When Ba2TlSbO6 (Fm-3m) (-1.5% biaxial strain in the (001) plane) is calculated with PET-MAD-S 1.6 (machine-learned potential), the V/N is 14.7 Å³ per atom. We ran AM05 on TaLaN2O (Fmmm) (starting from orthorhombic Fmmm) and found that its V/N is 13.0 Å³ per atom. When C2Cl3N (P21/c) (at p = 1.5 GPa) is calculated with rVV10, the V/N is 18.3 Å³ per atom. We ran PET-OMat-S (machine-learned potential) on FeV2InN (P4/mmm) and found that its V/N is 12.7 Å³ per atom.